Computed values

Crystal, Symmetry, Case, Functional, Remark, Result
Be₂GeSiAs₄, "I-4, #82", oxygen-for-arsenic substitution, HSE06, -, transition level above valence band (+1/0) 0.21 eV; transition level below conduction band (+1/0) 1.04 eV; transition level above valence band (0/-1) 0.67 eV; transition level below conduction band (0/-1) 0.59 eV
alpha-quartz GeO2, P3121, F on O's site next to interstitial H, PBE0, F_O–H_i(-2) has rearranged away from the named sites; the host may rearrange around F_O–H_i(-2); at or just beyond a band edge in HSE06, transition level above valence band (0/-2) 6.03 eV; transition level below conduction band (0/-2) 0.26 eV
Tl2(IO3)3, P-1, interstitial H, DD-RSH-CAM, -, transition level above valence band (+1/-1) 2.61 eV; transition level below conduction band (+1/-1) 1.23 eV
silicon oxide phosphate, "R-3, #148", native silicon interstitial, r2SCAN with HSE06 band edges, -, transition level above valence band (+4/+2) 0.56 eV
zinc selenite, "Pnma, #62", cobalt-for-zinc substitution, r2SCAN with HSE06 band edges, -, transition level above valence band (+2/+1) 0.42 eV
Sr₂Hf₃O₈, "C2/m, #12", "iron-for-hafnium substitution, Wyckoff site 4h, x = 0, y = 0.26, z = 0.5", r2SCAN with HSE06 band edges, -, transition level above valence band (+2/+1) 0.42 eV; transition level below conduction band (+2/+1) 5.53 eV; transition level above valence band (+1/0) 1.84 eV; transition level below conduction band (+1/0) 4.11 eV; transition level above valence band (0/-1) 2.02 eV; transition level below conduction band (0/-1) 3.93 eV
Al2BiSb, I-42d, Sb on Al's site, DD-RSH-CAM, -, transition level above valence band (+2/+1) 0.47 eV; transition level below conduction band (+2/+1) 0.88 eV; transition level above valence band (+1/0) 0.72 eV; transition level below conduction band (+1/0) 0.62 eV; transition level above valence band (0/-1) 1.32 eV; transition level below conduction band (0/-1) 0.03 eV
ullmannite-type IrSbSe, -, selenium vacancy defect, DD-RSH-CAM, -, transition level above valence band (+2/+1) 0.32 eV; transition level below conduction band (+2/+1) 1.39 eV; transition level above valence band (+1/0) 0.41 eV; transition level below conduction band (+1/0) 1.30 eV